Calculated properties

compound	case	theory	remark	solution energy (taking up monoclinic HfO2 and NH3 and giving off hexagonal La2O3 and H2O) [eV per Hf]	magnitude of the dopant-induced change in the vacuum potential step across the slab [eV]
free-standing (0001) La2O3 slab (hexagonal, P-3m1) comprising 6 cation layers	indexed on a 3.9 × 3.9 × 6.1 Å cell, 2×2 cell, bare, doped with 1 Hf for La and 1 N for O per 53 Å² cell, dopants in the middle layers	r²SCAN on r²SCAN+rVV10 geometries	not checked against measurements	3.724	0.31